Task: estimate the rev-vdW-DF2 result for a neutral Pd monovacancy ($\mathrm{V_{Pd}}$) in PdSeS (#29) (relative to the pure elements, supercell of 24 atoms).
Answer: defect formation energy 1.46 eV

Task: estimate the PBE result for the Tl$_2$SnCl$_6$(111) surface (#225) (film thickness 17.8 Å).
Answer: mean distance to the nearest neighbour 2.680 Å, distance between the film's outermost nuclei 14.72 Å and shortest distance between two atoms 2.454 Å

Q: What does PBE+D3(BJ) give for a neutral Se vacancy in AgSe (F-43m) (32-atom cell)?
A: The density of states within about 0.4 eV of the Fermi level is 0.787 states/eV per atom.

Q: What does PBE give for In substituting for Sn in Au5Sn (R32) (1 in 4) (remark: doubtful)?
A: The density of states within about 0.4 eV of the Fermi level is 0.285 states/eV per atom.